Computed values

With harmonic transition-state theory on optB88-vdW//rev-vdW-DF2, we obtain for Al(CH3)3(ads) → Al(CH3)2(ads) + CH3(ads) on Al3Ti(110) (Al termination, Br precoverage 8.6 nm⁻²) (A = 1.4 nm²) (remark: the same calculation in rev-vdW-DF2 missed its lab check on clean surfaces' barriers; the surface itself rearranges; the layer rearranges into a lower form than its reference; an adsorbed state may be short-lived; it may split as it lands; the layer has a lower arrangement that the search missed; counts from the reactant's rearranged layer; the top may be too high, as its layer is in a higher form than the reactant's; may include a further rebuilding of the surface) a log10 of the rate constant of the forward reaction in s⁻¹ at 200 °C of 1.8, a log10 of the rate constant of the forward reaction in s⁻¹ at 300 °C of 3.2 and a log10 of the rate constant of the forward reaction in s⁻¹ at 400 °C of 4.3.
Calculations on GaMe3 adsorbed on bare WC(0001), ending in W (intact molecule, surface coverage 1.14 nm^-2) with vdW-DF2 (remark: at best metastable, as a reacted form is lower in r2SCAN+rVV10) yield a shortest bond from adsorbate Ga to surface W of 2.84 Å.
With r2SCAN-D4/SMD//B3LYP-D4 with 12 explicit outer waters, we obtain for the dissociation of aqueous [As(C4H4O6)(OH)] into H⁺ and [As(C4H3O6)(OH)]⁻ (ligand, in any protonation state: L-tartrate) (remark: the same calculation in ωB97M-V/SMD missed its lab check; the method's mean absolute error on like measurements is 2.6 log units) a pKa value at 25 °C of 3.8.
With HSE06+rVV10 on r2SCAN+rVV10 geometries, we obtain for one Zr atom on free-standing monolayer 1T-HfSe2 with one Se vacancy in the upper face (where it lands from above, in a periodic sheet of 47 atoms) an ε_HOMO relative to E_vac on the atom's side of -4.95 eV and an absolute LUMO level on the vacuum scale, atom side of -4.37 eV.
Calculations on the reaction (CH3)3CNH2* → CH3C(CH2)(CH3)NH2* + H* on Ru(0001) precovered with 1.3 dmpd per nm² (1.59 nm² cell, dmpd: 2,4-dimethylpentadienyl) with r2SCAN+rVV10//rev-vdW-DF2 (remark: the same calculation in rev-vdW-DF2 missed its lab check on clean surfaces' barriers; the clean surface's cell may differ in width) yield a change in transition-state energy from the clean surface, with both energies relative to the gas of 0.32 eV.
Calculations on the reaction O-H* + BCl3 + NMe3 → O-BCl2* + NMe3·HCl (first ligand exchange) on hydroxylated α-cristobalite SiO2(101) (single silanols, 4.9 OH/nm²) (simulation cell of area 1.63 nm²) with HSE06-D3(BJ)//r2SCAN+rVV10 with a ωB97M-V cluster correction (remark: not checked against measurements) yield a ΔE_coads, both molecules before reaction, negative if bound of -2.24 eV.
Calculations on B on C's site next to Ge on Si's site in 4H-SiC (P63mc) (in its lowest form at each charge) with DD-r2SCAN (remark: the spin is unsure; not checked against measurements) yield a lowest principal elastic dipole moment at charge +1 and E_F = E_v (positive sign: defect expands the lattice) of 7.9 eV, an intermediate principal component of the defect elastic dipole in charge state +1, Fermi energy at the valence-band maximum, positive for a defect that expands the host of 9.3 eV and a highest elastic dipole principal value for the defect with charge +1, Fermi level at the top of the valence band (expansion positive) of 14.7 eV.
With PBEsol, we obtain for Σ3 (111)[1-10] symmetric tilt grain-boundary diffusion of the substitutional Mg–vacancy pair, vacancy on Ni sites, in CsCl-type NiAl (remark: not checked against measurements; a path might leave an antisite behind; a lower path may exist) a migration activation energy E_a,m parallel to [1-10] of 2.58 eV, a migration activation energy E_a,m parallel to [11-2] of 2.58 eV, a migration barrier along the easiest direction, referenced to bulk of -0.11 eV and a migration barrier in the easiest direction minus the bulk's, plus the segregation energy of -0.93 eV.
Calculations on the O self-interstitial (O_i) in o-hafnium oxide (Pca21) (total magnetization (μB): 0 for q = +2, 1 for q = +1, metastable minimum for q = +2) with HSE06 (remark: one charge is never the lowest (negative U)) yield a mass-weighted lattice relaxation ΔQ between the +2 and +1 charge states of 6.07 amu^½ Å and a maximum atomic displacement between charge states +2 and +1 of 0.67 Å.
With LDA on PBEsol geometries, we obtain for palladium atoms randomly occupying iridium lattice sites in Ir (iridium) (Fm-3m) (concentration of 2.9 per 100 host sites) a density of states at the Fermi level of 0.89 states/(eV atom).
With HSE06 (partly with r2SCAN force constants) + T-matrix and Boltzmann transport, we obtain for an Ag substitutional on Ge (AgGe) in zinc-blende GeSi (F-43m) (modeled as ordered, q = -1 defects at 1E20/cm³, no phonon scattering by electrons or holes) (remark: the same calculation in r2SCAN missed its lab check on dopants that give free carriers; rough, as its electronic state depends on the k-points; the real, disordered material conducts heat much less well; the force constants are rough) an average defect scattering rate of 0.5 THz phonons from mass contrast alone of 0.0023 ns⁻¹, an average defect scattering rate of 1 THz phonons from mass contrast alone of 0.041 ns⁻¹, an average defect scattering rate of 1.5 THz phonons from mass contrast alone of 0.28 ns⁻¹, an average defect scattering rate of 2 THz phonons from mass contrast alone of 1.5 ns⁻¹, an average defect scattering rate of 3 THz phonons from mass contrast alone of 20 ns⁻¹ and an average defect scattering rate of 4 THz phonons from mass contrast alone of 12 ns⁻¹.
Calculations on an Os substitutional on Zr (OsZr) in monoclinic zirconia (P21/c) (charge -1, spin 1/2, about C1 symmetry, nucleus: Zr with 7 O at 2.04 to 2.29 Å, 3.34 Å from the atom with the most spin) with r2SCAN on HSE06 geometries (remark: hardly checked against measurements for such a metal; the isotropic part is numerically unsure by about 3 MHz; the isotropic part lacks core polarization; in a test radical the isotropic part was over 25% off the all-electron value) yield an isotropic hyperfine parameter a for zirconium-91 of -9.44 MHz.
With B3LYP-D4/C-PCM, we obtain for the 2nd intermediate in Hf-O cleavage with HF2⁻(aq) as the etching species and the Hf(OH)F2-OHf(OH)3 cluster standing in for HfO2 (3 further explicit waters, etchant at 1 mol/L, a path on which the metal first binds the new group; at this point: with the bond whole and a new group other than water on the metal) a length of the Hf–O bond to the leaving group of 2.192 Å.
Calculations on the reaction MoO(acac)2(OH)* → MoO2(acac)2* + H* on Mo(321) (acac: acetylacetonate) with harmonic transition-state theory on r2SCAN+rVV10//rev-vdW-DF2 (remark: the same calculation in rev-vdW-DF2 missed its lab check on barriers; a lower minimum than the products' lies just after the saddle) yield a 300 °C reverse rate constant per site at unit coverages, log10(k/s⁻¹) of 2.8.
With LAK on r2SCAN geometries, we obtain for an O atom (bonded to 3 In and 1 Zn; 2.53 Å from the defect) at interstitial H (charge -1; as a hydroxyl; nearest metals In at 2.2 Å, In at 2.5 Å, Zn at 2.5 Å, In at 2.9 Å and Zn at 3.2 Å) in amorphous In-Zn-O with In:Zn = 2:1 (remark: such values missed their lab check; a learned potential made the glass; it may ionize in a larger cell; metals trap two of the electrons, and in HSE06 such forms are almost never as stable as charge +1) a ¹⁷O quadrupolar coupling constant C_Q of -2.59 MHz.
With optB88-vdW//rev-vdW-DF2, we obtain for H2* → 2 H* on Cp-precovered Rh(211) (2.2 Cp/nm²) (A = 1.78 nm²) (remark: the same calculation in rev-vdW-DF2 missed its lab check on clean surfaces' barriers; the layer rearranges into a higher form than its reference, and a lower one may exist; the clean surface's cell may differ in width) a change in transition-state energy from the clean surface, with both energies relative to the gas of 0.70 eV.
Calculations on an ordered monolayer of the phosphonic acid C6H6F9O3P (R-PO(OH)2 → RPO3H* + ½ H2, R = 1H,1H,2H,2H-perfluorohexyl) on bare (111)-oriented platinum surface (surface density 3 molecules per nm², 1 in each cell) with rev-vdW-DF2 (remark: this kind of calculation missed its lab check) yield a monolayer thickness d between the uppermost atoms of the uncoated substrate and of the molecules, neglecting H of 9.4 Å.
Calculations on interstitial O in amorphous In-Ga-Zn-O with an In:Ga:Zn atomic ratio of 3:1:2 (site hosting a peroxo group at defect charge 0, one O neighboring Zn at 1.93 Å and In at 2.44 Å, its partner three In at 2.27, 2.31 and 2.32 Å, Fermi level at the bottom of the conduction band, with respect to 1/2 O2) with HSE06 (relaxed in HSE06) (remark: a learned potential made the glass; not checked against measurements, and a related check on crystals missed; one site in one model) yield an energy required to form the defect in charge state 0 of 1.15 eV.
Calculations on gaseous W(C11H19N2)2(NtBu)O (C11H19N2 has SMILES CC(C)(C)c1cc(C(C)(C)C)[n-]n1) (from the P-1 structure with 2 formula units per primitive unit cell, hypothetical, modelled on the Mo analogue's crystal packing) with rev-vdW-DF2 yield a magnitude of the molecular dipole of 2.84 D, an average W–O bond length of 1.740 Å and an average W–N bond length of 2.091 Å.
Calculations on an O atom (neighbours Ga at 1.90 Å (which has 5 O), In at 2.01 Å (4 O), In at 2.03 Å (5 O); 2.67 Å from the defect) at an O vacancy (charge 0; the missing O was bonded to 4 In; nearest metals In at 1.9 Å, In at 2.3 Å, In at 2.6 Å, In at 2.6 Å and In at 2.8 Å) in amorphous mixed oxide of indium, gallium and zinc in the atomic proportions 3:1:1 with LAK on r2SCAN geometries (remark: such values missed their lab check; a learned potential made the glass; it may ionize in a larger cell) yield a ¹⁷O quadrupolar coupling constant C_Q of 5.11 MHz and a η_Q of 0.20.
With r2SCAN on r2SCAN+rVV10 geometries, we obtain for 2H-WSe2 (P63/mmc) with C on 2.08% of the Se sites (6.7×10²⁰ cm⁻³) (bulk layered crystal, periodic array of neutral dopants, at the undoped r2SCAN+rVV10 lattice, no spin-orbit coupling) (remark: not checked against measurements) a doping-induced conduction band edge shift (aligned at the host cores) of 0.079 eV, a remaining spectral weight at the bottom of the conduction band of 88 % and a C-projected weight of the conduction-band edge of 0.3 %.
With transition-state theory on rev-vdW-DF2//r2SCAN+rVV10, we obtain for the reaction SiH3(NiPr2) → SiH3* + NiPr2* (dissociative adsorption) on bare AlN(10-10) (0.93 nm² cell) (remark: r2SCAN+rVV10 missed its lab check on barriers; a barrierless path may exist; a lower path may exist) a log10[k(100 °C)/s⁻¹], starting from the adsorbed state of 6.0, a log10[k(200 °C)/s⁻¹], starting from the adsorbed state of 7.3, a log10[k(300 °C)/s⁻¹], starting from the adsorbed state of 8.2 and a log10[k(400 °C)/s⁻¹], starting from the adsorbed state of 8.8.
Calculations on the decomposition step of surface-bound cyclic C(CH3)(NCH3)N(CH3)SiH to cyclic C(CH3)(NCH3)N(CH3)Si plus adsorbed H on Ni(111) with harmonic transition-state theory on rev-vdW-DF2 (remark: this method missed its lab check on barriers; no saddle was found on the path) yield a log10 of the rate constant of the forward reaction in s⁻¹ at 200 °C of 12.9, a log10 of the rate constant of the forward reaction in s⁻¹ at 300 °C of 13.0 and a log10 of the rate constant of the forward reaction in s⁻¹ at 400 °C of 13.1.
Calculations on the reaction I(g) → I(surface) on I-covered Au(100) at a coverage of 5.9 I atoms/nm², starting from the clean surface (cell area 1.34 nm²) with rev-vdW-DF2//r2SCAN+rVV10 (remark: r2SCAN+rVV10 missed its lab check) yield an average reaction energy from zero to this coverage of -2.32 eV.
With LC-ωPBE-D3(BJ)/SMD//B3LYP-D4, we obtain for the aqueous cleavage of the Si-H bond of Si(OH)-H on an edge of a ten-atom cage cut from silicon and capped with H, as on a (100) face (a cluster model of silicon) by F⁻ with NH4⁺ (with 3 extra water molecules treated explicitly, 1 mol L⁻¹ preassembled etchant, via an associative pathway) (remark: this method missed its lab check) a Gibbs free energy barrier at 25 °C (largest rise from the reactants or any preceding minimum) of 78.5 kJ/mol and a log10(k_Eyring/s⁻¹) per bond at 25 °C with 1 mol/L pre-associated etchant of -1.0.
Calculations on perovskite-phase BaTiO3 with Nd occupying 1 of the Ba sites and Al occupying 1 of the Ti sites in 8 formula units (single stress-free SQS, space group R3m, pseudocubic axes a ≤ b ≤ c, single-domain response at 0 K and constant strain) with r2SCAN+rVV10 with PBEsol's Born charges and ε∞ (remark: this method missed its lab check; the cell is polar, so this may be a frozen ferroelectric's response) yield a lowest eigenvalue of ε(0) of 50.9, a second-largest principal static dielectric constant of 107 and a largest principal zero-frequency dielectric constant of 107.
With HSE06//r2SCAN+rVV10, we obtain for a rearranged form of bare β-Si3N4(0001), after adsorbing 1.3 HF per nm² (1.50 nm² cell) a vacuum level shift relative to the unmodified surface, referenced to the electrostatic potential deep in the slab of -0.38 eV.
Calculations on Sc in solid solution in TaC (tantalum carbide) (Fm-3m) (Δμ_i ≤ 0 and vacancy E_f ≥ 0 as the only bounds on the rich limits, no limits from other compounds) with RPBE on r2SCAN geometries (remark: the same calculation in r2SCAN missed its lab check; this route is in doubt) yield an equilibrium activation energy for diffusion by the Ta vacancy mechanism, relative to its most stable site (Ta-rich limit) of 8.01 eV and a C-rich equilibrium activation enthalpy of diffusion via V_Ta, with its most stable site as the zero of energy of 7.59 eV.
With r2SCAN, we obtain for polar orthorhombic ZrO2 (space group 29) with cation-site Ho at 18.8% and compensating O vacancies on 4.69% of the O sublattice (zero external stress, random alloy modelled by one Zr26Ho6O61 SQS) (remark: not checked against measurements; the polar phase is strongly distorted; a more distorted form of the stress-free polar phase is lower) a ⟨ε_∞⟩ of 4.80.
Calculations on polar orthorhombic Hf0.75Zr0.25O2 (space group 29) with cation-site Y at 12.5% and compensating O vacancies on 3.12% of the O sublattice (zero stress, single Hf21Zr7Y4O62 SQS, single domain, axis 1 ∥ long axis, axis 3 ∥ P (fluorite reference)) with LDA (remark: not checked against measurements) yield a 33 component of the piezoelectric stress tensor e of -0.81 C m⁻², a 31 component of the piezoelectric stress tensor e of 0.27 C m⁻², a 32 component of the piezoelectric stress tensor e of -0.98 C m⁻², a 15 component of the piezoelectric stress tensor e of 0.28 C m⁻² and a 24 component of the piezoelectric stress tensor e of 0.83 C m⁻².
With r2SCAN+rVV10 with HSE06 band edges, we obtain for a Ni interstitial defect (Ni_i) in 2H-molybdenum ditelluride (P63/mmc) (remark: a lower state may be missing; less sure for a partly filled d or f shell) a donor level (0/+) above E_v of 0.31 eV and a donor level (0/+) below E_c of 0.88 eV.
Calculations on an O vacancy with added N near the interface of amorphous ZrO2 on amorphous SiO2 (0.3 Å into the amorphous ZrO2 from interface 1) with HSE06 (remark: one site in one model; the defect moves or rebonds away from this site) yield a total spin magnetisation in charge state +3 of 0.00 μB, a minimum bond length at the N atom (N–O bond), charge state +3 of 1.347 Å and an intrinsic atomic orbital (IAO) partial charge of N in charge state +3 of -0.15 e.